Fe5Ni6Ge (iron nickel germanide) (Immm) by PBEsol+DMFT => largest persistent d-electron local moment in the paramagnet 2.168 μB, maximum equal-time d-shell moment 2.546 μB
NiCdC2O6 (R-3), Co(Ni) defect, 1 in 7 by PBEsol+DMFT => largest persistent d-electron local moment in the paramagnet 2.858 μB, maximum equal-time d-shell moment 2.882 μB
ordered VW0.5Mo0.5S4 (P-6m2), W(i)^0 defect, 36-atom cell by PBEsol+DMFT => largest persistent d-electron local moment in the paramagnet 0.472 μB, maximum equal-time d-shell moment 1.829 μB
HfFePdAl intermetallic (I-4m2), Cd(Al) defect, 1 in 8 by PBEsol+DMFT => largest persistent d-electron local moment in the paramagnet 0.837 μB, maximum equal-time d-shell moment 1.826 μB
Co2AgCu intermetallic (R3m) by PBEsol+DMFT => largest persistent d-electron local moment in the paramagnet 1.166 μB, maximum equal-time d-shell moment 1.732 μB, quasiparticle mass renormalization 3.148
SrMnPdAs2 (strontium manganese palladium arsenide) (I-4m2), (100) surface plane, 6.2 Å film by PBEsol+DMFT => largest persistent d-electron local moment in the paramagnet 3.216 μB, maximum equal-time d-shell moment 3.424 μB
Ta5Cr intermetallic (Cmmm), V(Ta)^0 defect (site 3 of 3), 24-atom cell by PBEsol+DMFT => largest persistent d-electron local moment in the paramagnet 0.453 μB, maximum equal-time d-shell moment 2.026 μB
NbMnRu2 intermetallic (P4/mmm), Re(Mn) defect, 1 in 8 by PBEsol+DMFT => largest persistent d-electron local moment in the paramagnet 3.569 μB, maximum equal-time d-shell moment 3.737 μB
AlTa2C MAX phase, Fe(Al) defect, 1 in 8 by PBEsol+DMFT => largest persistent d-electron local moment in the paramagnet 2.324 μB, maximum equal-time d-shell moment 2.619 μB
L10 NiCo, (110) surface plane, 3.4 Å film by PBEsol+DMFT => largest persistent d-electron local moment in the paramagnet 1.557 μB, maximum equal-time d-shell moment 1.839 μB
Zr2TiVS8 (P2/m), Cl substituting for S (site 4 of 4), 1 in 16 by PBEsol+DMFT (remark: doubtful: differences from other cells or methods may come from unequal k-meshes, smearings or other settings) => largest persistent d-electron local moment in the paramagnet 1.926 μB, maximum equal-time d-shell moment 2.351 μB
CrRh3 intermetallic (Pm-3m), Cd(Cr) defect, 1 in 8 by PBEsol+DMFT => largest persistent d-electron local moment in the paramagnet 1.843 μB, maximum equal-time d-shell moment 2.706 μB
CuGeO3 (C2/m), two-dimensional structure, 1 layer by PBEsol+DMFT (remark: not the ground state) => largest persistent d-electron local moment in the paramagnet 0.868 μB, maximum equal-time d-shell moment 0.946 μB
Heusler GaMnCo2, Cu(Mn) defect, 1 in 8 by PBEsol+DMFT => largest persistent d-electron local moment in the paramagnet 3.277 μB, maximum equal-time d-shell moment 3.492 μB
RhCo2Ni intermetallic (I4/mmm), (100) surface plane, 7.1 Å film by PBEsol+DMFT => largest persistent d-electron local moment in the paramagnet 1.566 μB, maximum equal-time d-shell moment 1.884 μB, quasiparticle mass renormalization 3.541
RhAg2F8 (rhodium silver fluoride) (C2/m) by PBEsol+DMFT => largest persistent d-electron local moment in the paramagnet 0.872 μB, maximum equal-time d-shell moment 1.400 μB, quasiparticle mass renormalization 1.320
RuCoNi2 intermetallic (R-3m), (11-20) surface plane, 3.8 Å film by PBEsol+DMFT => largest persistent d-electron local moment in the paramagnet 1.489 μB, maximum equal-time d-shell moment 1.835 μB, quasiparticle mass renormalization 3.069
Mn4Al13Si4 (manganese aluminum silicide) (I-4m2) by PBEsol+DMFT => largest persistent d-electron local moment in the paramagnet 0.377 μB, maximum equal-time d-shell moment 1.884 μB
NiTl6 intermetallic (P4/mmm) by PBEsol+DMFT => largest persistent d-electron local moment in the paramagnet 0.119 μB, maximum equal-time d-shell moment 0.973 μB, quasiparticle mass renormalization 1.167
orthorhombic Co2Si, Li(Co) defect (site 1 of 2), 1 in 16 by PBEsol+DMFT => largest persistent d-electron local moment in the paramagnet 0.330 μB, maximum equal-time d-shell moment 1.409 μB
NiAg3Al intermetallic (Cm) by PBEsol+DMFT => largest persistent d-electron local moment in the paramagnet 0.517 μB, maximum equal-time d-shell moment 1.024 μB, quasiparticle mass renormalization 2.540
Mn3B2 (manganese boride) (P4/mbm) by PBEsol+DMFT => largest persistent d-electron local moment in the paramagnet 1.102 μB, maximum equal-time d-shell moment 2.211 μB, quasiparticle mass renormalization 2.509
Mg5NiRh5P (magnesium nickel rhodium phosphide) (C2/m), middle pair by PBEsol+DMFT => largest persistent d-electron local moment in the paramagnet 0.076 μB, maximum equal-time d-shell moment 1.068 μB
MnPt3Cu intermetallic (Cmcm), (001) surface plane, 3.9 Å film by PBEsol+DMFT (remark: not the ground state) => largest persistent d-electron local moment in the paramagnet 4.286 μB, maximum equal-time d-shell moment 4.347 μB
TiMnIrGe (titanium manganese iridium germanide) (F-43m), (110) surface plane, 8.4 Å film by PBEsol+DMFT => largest persistent d-electron local moment in the paramagnet 2.931 μB, maximum equal-time d-shell moment 3.222 μB
Ti6CoGa2 intermetallic (P-62m), Mn(Ti) defect (14-fold site), 16.7% Mn by PBEsol+DMFT => largest persistent d-electron local moment in the paramagnet 0.818 μB, maximum equal-time d-shell moment 2.219 μB
MnCr2GeS6 (R3), neutral H interstitial, 30-atom cell by PBEsol+DMFT => largest persistent d-electron local moment in the paramagnet 4.615 μB, maximum equal-time d-shell moment 4.659 μB
WCrO4 (tungsten chromium oxide) (Cmmm), (010) surface plane, 13.4 Å film by PBEsol+DMFT (remark: not the ground state) => largest persistent d-electron local moment in the paramagnet 3.602 μB, maximum equal-time d-shell moment 3.718 μB
L12 Fe3Ge, Pt(Ge) defect, 1 in 8 by PBEsol+DMFT => largest persistent d-electron local moment in the paramagnet 1.575 μB, maximum equal-time d-shell moment 2.213 μB
LiMnF4 (P21/c) by PBEsol+DMFT => largest persistent d-electron local moment in the paramagnet 3.925 μB, maximum equal-time d-shell moment 3.975 μB
rock-salt CrN (Fm-3m), Hf substituting for Cr, 12.5% Hf by PBEsol+DMFT (remark: not the ground state) => largest persistent d-electron local moment in the paramagnet 2.734 μB, maximum equal-time d-shell moment 2.988 μB
VK2Cl3F (Immm) by PBEsol+DMFT (remark: not the ground state) => largest persistent d-electron local moment in the paramagnet 2.965 μB, maximum equal-time d-shell moment 3.020 μB